Computed values

r2SCAN shifted to the HSE06 gap gives ordered Mg0.5Cd0.5GeO3 (space group C2/c) a refractive index at 589 nm for light polarized at 19° to a of 1.82, a RI at 589 nm (along b) of 1.84 and a refractive index (589 nm, 29° from c) of 1.85. r2SCAN+rVV10 shifted to the HSE06 gap gives ordered NaBa0.5Ca0.5Cl3 (space group R3) a RI at 589 nm (polarization ⊥ c) of 1.66 and a refractive index for 589 nm light polarised parallel to the c-axis of 1.65. r2SCAN shifted to the HSE06 gap predicts that 2H-LiNbSe2 has a RI at 589 nm (polarization ⊥ c) of 5.45 and a refractive index for 589 nm light polarised parallel to the c-axis of 3.51. r2SCAN+rVV10 shifted to the HSE06 gap gives C24H32N2NiO10 (space group P-1) a refractive index (589 nm, 49° from c) of 1.51, a n(589 nm) at 27° from the b axis of 1.81 and a refractive index (589 nm, 41° from c) of 1.97. r2SCAN shifted to the HSE06 gap+SOC gives Tl3Mg2Br7 (space group Cmmm) a real part of the refractive index for E ∥ a at 589 nm of 2.14, a RI at 589 nm (along b) of 2.12 and a refractive index for 589 nm light polarised parallel to the c-axis of 2.17. r2SCAN shifted to the HSE06 gap predicts that KCoZrS3 (space group Cmcm) has a real part of the refractive index for E ∥ a at 589 nm of 2.92, a RI at 589 nm (along b) of 2.58 and a refractive index for 589 nm light polarised parallel to the c-axis of 3.36. r2SCAN shifted to the HSE06 gap predicts that La3O4At (space group P4/mmm) has a RI at 589 nm (polarization ⊥ c) of 2.22 and a refractive index for 589 nm light polarised parallel to the c-axis of 2.10. r2SCAN shifted to the HSE06 gap gives CsRbCaH4 (space group I4mm) a RI at 589 nm (polarization ⊥ c) of 1.73 and a refractive index for 589 nm light polarised parallel to the c-axis of 1.72. r2SCAN+rVV10 shifted to the HSE06 gap predicts that CaRuCl6 (space group C2/m) has a n(589 nm) at 38° from the b axis of 1.79, a refractive index (589 nm, 56° from c) of 2.04 and a refractive index (589 nm, 37° from c) of 2.09. r2SCAN+rVV10 shifted to the HSE06 gap gives RbTlGeSe2S (space group C2/m) a RI at 589 nm (along b) of 2.52, a refractive index (589 nm, 8° from c) of 2.67 and a 589 nm index of refraction with vibration direction approximately normal to (100) of 2.78. r2SCAN shifted to the HSE06 gap gives orthorhombic silver sulfate (space group Fddd) a real part of the refractive index for E ∥ a at 589 nm of 1.85, a RI at 589 nm (along b) of 1.82 and a refractive index for 589 nm light polarised parallel to the c-axis of 1.81. Measurements on it find a refractive index of 1.758. r2SCAN+U shifted to the HSE06 gap gives MgMn6O12 (space group Cc) a refractive index at 589 nm for light polarized at 19° to a of 2.41, a refractive index (589 nm, 23° from c) of 2.54 and a RI at 589 nm (along b) of 2.68.